| Formula | Space group | Theory | Result |
|---|---|---|---|
| Ti4CoPd | P4/mmm, tetragonal | r2SCAN meta-GGA | formation enthalpy -0.4 eV atom⁻¹ |
| Nd3EuO4Cl4 | Pmm2, orthorhombic | r2SCAN meta-GGA | me* 8.40 m₀ |
| Li2PdAl | F-43m, cubic | r2SCAN meta-GGA | plasma energy ħω_p 7.64 eV; rms band velocity at the Fermi level 9.46 ×10⁵ m/s; resistivity–mean free path product (ρλ) 8.23 ×10⁻¹⁶ Ω m² |
| Ba2CuGa4Ge3 | P-4m2, tetragonal | r2SCAN meta-GGA | unscreened intraband plasma energy 3.49 eV; lowest principal unscreened plasma frequency 1.36 eV; lowest volume plasmon energy Ep 12.39 eV; negative of the ratio of the real to the imaginary part of the permittivity at 633 nm 0.09; solar energy absorption of an opaque layer 40 %; luminous transmittance of a 10 nm thick film 21 % |
| C13H10N2O | P21 | r2SCAN+rVV10 | me* 3.80 m₀ |
| C6H8MnN8O4 | Pnnm, orthorhombic | r2SCAN+rVV10 | me*[100] 10 m₀ |
| SrAu2In5 | Immm | r2SCAN meta-GGA | Au 5d orbital occupancy per atom 9.6; EF-referenced center of mass of the occupied Au 5d partial DOS -5.24 eV; In 5s orbital occupancy per atom 1.2; EF-referenced center of mass of the occupied In 5s partial DOS -5.64 eV; In 5p orbital occupancy per atom 2.2; EF-referenced center of mass of the occupied In 5p partial DOS -3.55 eV |
| KTlCo2Cl6 | C2/c, monoclinic | r2SCAN+U+rVV10 | principal component of the electric field gradient at the potassium site -0.69 ×10²¹ V/m²; asymmetry parameter of the electric field gradient at K 0.25; absolute value of the nuclear quadrupole coupling constant of potassium 1.00 MHz; K NQR frequency ν_NQR (highest line) 0.505 MHz; principal component of the electric field gradient at the thallium site -7.16 ×10²¹ V/m²; asymmetry parameter of the electric field gradient at Tl 0.98 |